Calculations on Ni_Pd in Ag2PdY3 [No. 123] (1 out of 4) with r2SCAN yield a cell length a of 3.551 Å, a cell parameter along the c axis of 10.86 Å, an average distance from the dopant site to its 8 nearest neighbors of 2.997 Å and a ΔV/V (per-atom volumes) of -0.837 %. With r2SCAN, we obtain for neutral Li_i in Sn2Ge3 [No. 12] (Ge-rich limit, 30-atom supercell) an E_f of 0.1 eV. Calculations on the (100) surface of PbSnSe2 [P4/nmm] (8.5 Å film) with r2SCAN yield an electron affinity (EA) of 3.6 eV. Calculations on ZnAl2Ba12 [No. 87] with PBEsol yield a cell volume per atom of 47 A^3/atom. With HSE06, we obtain for the (100) face of Cu5Ru [No. 12] (film 7.7 angstroms in thickness) a workfunction of 4.6 eV. Calculations on Ga4ZnMn5 [No. 123] with PBEsol yield a cell volume per atom of 13 A^3/atom. With AM05, we obtain for Zn2MoTi3 [No. 65] a cell volume per atom of 15 A^3/atom. Calculations on neutral v_Ag in Ag6La2Ca [No. 191] (27-atom cell, chemical potentials of the pure elements) with PBEsol yield an E_f of 0.9 eV. Calculations on PtFeO2 [R-3m] with HSE06 yield a net spin moment of 1.2 Bohr magnetons per atom. Calculations on the (10-10) face of ZnK4Sb2 [No. 166] (film 6.9 angstroms in thickness) with r2SCAN+D3(BJ) yield a surface formation energy of 0.5 J/m². With r2SCAN, we obtain for the (010) face of Ag4La5 [No. 12] (film 8.0 angstroms in thickness) an average DOS within approximately ±0.2 eV of the Fermi level of 1.083 states/eV per atom. With HSE06, we obtain for the (100) face of AlScGe [No. 12] (film 12.3 angstroms in thickness) a workfunction of 3.5 eV. With SCAN, we obtain for the (100) face of Cd3STe2 [No. 44] (film 11.1 angstroms in thickness) (remark: doubtful: it includes the strain energy of another functional's geometry) a surface formation energy of 0.3 J/m². With PBEsol, we obtain for Sc5Ag4In [P4/mmm] a bulk modulus B_0 of 88 GPa. With r2SCAN, we obtain for neutral v_Mg (4-fold site) in Sn2Mg2Sr [No. 129] (simulation box of 30 atoms) a mean outward NN displacement Δr around the defect of -0.048 Å and a maximum atomic displacement in the host lattice of 0.233 Å. With PBEsol, we obtain for Zn substituting for Mn in YMn3Al4O12 [Im-3] (1 in 6) (remark: not the ground state) an energy of substitution of 1.9 eV. Calculations on Zn7Ir3 [No. 12] with MACE-MPA-0 (machine-learned potential) yield a G_H of 52.76 GPa, an aggregate Young's modulus Y (VRH) of 140.9 GPa, a ν_VRH of 0.336, a longitudinal wave velocity of the polycrystalline aggregate of 4.185 km s⁻¹, a polycrystalline shear wave velocity of 2.082 km s⁻¹ and an elastic Debye temperature θ_D of 287.8 K. With PBEsol, we obtain for Y6Al2N [Fm-3m] an average DOS within approximately ±0.2 eV of the Fermi level of 0.685 states/eV per atom, a G_H of 45.76 GPa, an aggregate Young's modulus Y (VRH) of 111.7 GPa, an elastic constant C11 of 118.6 GPa, an elastic constant C12 of 40.43 GPa and an elastic constant C44 of 50.85 GPa. With HSE06, we obtain for the (10-10) surface of hcp Ba [P63/mmc] (11.3 Å film) (remark: doubtful: it includes the strain energy of another functional's geometry) a surface formation energy of 0.3 J/m². With HSE12, we obtain for the (100) face of MnSrGe [No. 129] (film 9.9 angstroms in thickness) an average DOS within approximately ±0.2 eV of the Fermi level of 0.277 states/eV per atom, a spin polarisation of the electronic states near the Fermi level of 54.87 % and a maximum local spin moment of 4.010 μB. Calculations on Ta2Nb3V2C7 [No. 160] with HSE06 yield a formation energy from the elements of -0.6 eV/atom. Calculations on Pb substituting for Bi (site 1 of 2) in SiBi4Te7 [P-3m1] (1 in 16) with r2SCAN+rVV10 yield a cell length a of 4.324 Å, a cell parameter along the c axis of 24.38 Å, an average distance from the dopant site to its 6 nearest neighbors of 3.210 Å and a ΔV/V (per-atom volumes) of -0.689 %. With PBEsol, we obtain for Pb3MgS2Se2 [No. 160] a formation energy from the elements of -0.7 eV/atom. Calculations on the (110) face of AuNiTaTi [No. 99] (film 4.5 angstroms in thickness) with r2SCAN yield a workfunction of 4.4 eV. Calculations on Cr_Co in OsCoF6 [No. 148] (1 out of 4) with r2SCAN (remark: doubtful: two programs disagree under PBEsol) yield an energy of substitution of -2.4 eV. Calculations on the (110) face of InPd2 [No. 12] (film 11.1 angstroms in thickness) with PET-OMAD-S (machine-learned potential) yield a surface formation energy of 1.5 J/m². With HSE06, we obtain for CdLi2SiTeSe3 [No. 8] a D_calc of 4.237 g/cm^3, an average nearest-neighbor distance of 2.421 Å, a cell length a of 8.378 Å, a cell length b of 8.220 Å, a cell parameter along the c axis of 7.169 Å and an angle between the a and c axes of the conventional cell of 124.5 deg. Calculations on Ta_Mo (site 1 of 2) in VMo2TiS8 [No. 156] (1 out of 6) with r2SCAN+D3(BJ) yield an energy of substitution of -0.6 eV. Calculations on Nb substituting for Zr (14-fold site) in ZrCoSi2 [Immm] (1 in 8) with HSE06 yield an energy of substitution of 1.7 eV. Calculations on NbMo3S4Se4 [P-6m2] with HSE06+D3(BJ) yield a formation energy from the elements of -0.9 eV/atom. With r2SCAN+rVV10, we obtain for La substituting for Y (15-fold site) in Y2Co12P7 [P-6] (1 in 4) (remark: doubtful: it includes the strain energy of another functional's geometry) an energy of substitution of 1.0 eV. With PBEsol, we obtain for neutral H_i in V2BaF6 [No. 162] (simulation box of 27 atoms) (remark: not the ground state) a computed maximum gap around the Fermi energy of 1.196 eV and a computed energy of the lowest unoccupied state relative to the highest occupied state of 0.000 eV.